DFT results

the C40 VSi2(0001) / 4 atomic planes of hcp Ru(0001) / C40 VSi2(0001) junction, listed from the bottom up, matched at 1:3:1 surface cells, strained by up to 2.2%, close-packed rows parallel
functional: r2SCAN meta-GGA
remark: an idealized interface
net QTAIM charge per unit area of the lower VSi2: 5.0 e/nm²
Bader charge per area on the Ru (positive = electron loss): -10.0 e/nm²